{"formula": "β-Si3N4(0001) surface terminated with 6.0 NH2 and 6.0 NH per nm²", "case": "loss peak (mostly the rock of CH3 bonded to N) in the infrared difference spectrum (after less before, reacting groups only, field normal to the surface, 20 cm-1 line width) of the step N-Hf(NH2)(NEtMe)2* + NH3 → N-Hf(NH2)2(NEtMe)* + HNEtMe (earlier: Hf(NEtMe)4 binds at N-H and loses NEtMe as HNEtMe, then NH3 replaces the grafted group's NEtMe with NH2, releasing HNEtMe), simulation cell of 1.5 nm²", "xc": "r²SCAN+rVV10", "remark": "not checked against measurements; the product may have lower forms", "loss of infrared intensity per cell, expressed as that of a single line of equal height [km/mol]": 5.0}